At the PET-OMAD-S (machine-learned potential) level, ordered Ti2Ta0.5Nb0.5Ru3 [Amm2, no. 38] shows a formation energy from the elements of -0.59 eV atom⁻¹.

According to PBE+D3(BJ), a two-dimensional structure of Sb2SeTe2 [R3m, no. 160] (1L) (remark: doubtful) has an electron affinity (EA) of 4.54 eV.

According to MACE-MPA-0 (machine-learned potential), a two-dimensional structure of Y6I5Cl has a formation energy from the elements of -1.12 eV atom⁻¹.

At the PET-OMat-S (machine-learned potential) level, the half-Heusler TiCoSb (110) surface (thickness t = 8.3 Å) shows a surface formation energy of 1.72 J m⁻².